Computed values

crystal; symmetry; functional; maximum altermagnetic splitting ΔE_max [eV]; average AM spin splitting [eV]; stabilization energy of the best altermagnetic state over the best non-altermagnetic state [meV per magnetic atom]
Cs3Mn3GaAsF9; P2; r²SCAN; 0.25; 0.088; 2.0
LiNiO2; I41/a; r2SCAN+U; 0.28; 0.082; 1.5
YMn2Cm2O4NCl2; P-4m2; r²SCAN; 0.44; 0.038; 0.5
K2CuCl4; P42/mnm; r2SCAN+U; 0.09; 0.020; 2.1
LaCuO3; Pnma; r2SCAN+U; 0.17; 0.023; 130.9
Fe2O3; Cmc21; r2SCAN+U; 0.18; 0.027; 4.5
Y4MnFe3O12; P21/c; r²SCAN; 0.47; 0.183; 12.4
Ni6FeO7; C2/c; r2SCAN+U; 0.96; 0.329; 2.8